Crystal	System	Theory	Remark	Result
anatase TiO2:Al,H (1 Al replacing Ti, 1 interstitial H, 16-formula-unit cell)	lowest in energy of the arrangements tried, cell shape and volume relaxed, space group P1	DD-PBE0 on r2SCAN+rVV10 geometries	not checked against measurements	calculated energy band gap 3.58 eV
amorphous In-Ga-Zn-O (In:Ga:Zn = 2:3:1)	O atom (bonded to 2 Ga and 1 Zn; 3.34 Å from the defect) at an O vacancy holding one H (charge +1; as H on metal; the missing O was bonded to 1 In, 2 Ga and 1 Zn; nearest metals Ga at 2.0 Å, Ga at 2.2 Å, Zn at 2.2 Å, In at 2.6 Å and Ga at 2.9 Å)	DFT-r2SCAN	not checked against measurements; a learned potential made the glass; includes a lasting rearrangement of the glass; without the cell's charged background, about 0.2 eV higher per unit of positive charge; with the core hole its sign may differ	initial-state ΔBE(O 1s) vs. the O mean in the defect-free film -0.11 eV; ΔEB(O 1s, initial state) with respect to the same site in the defect-free cell 0.30 eV